the reaction Ru(dmpd)2* → Ru(CH3C(CH)CHC(CH2)CH3)(dmpd)* + H* on Ru(0001) precovered with 7.5 NH per nm², 1.59 nm² cell, dmpd: 2,4-dimethylpentadienyl; harmonic transition-state theory on r2SCAN+rVV10//rev-vdW-DF2 (remark: the same calculation in rev-vdW-DF2 missed its lab check on clean surfaces' barriers; the layer has a lower arrangement that the search missed; may be too fast, as any rise to the separated fragments isn't counted); log10 of the forward rate constant in s⁻¹ (200 °C) 11.6; log10 of the forward rate constant in s⁻¹ (300 °C) 11.7; log10 of the forward rate constant in s⁻¹ (400 °C) 11.9; log10 of the reaction probability per collision from the gas (300 °C, if the layer doesn't block it) -1.1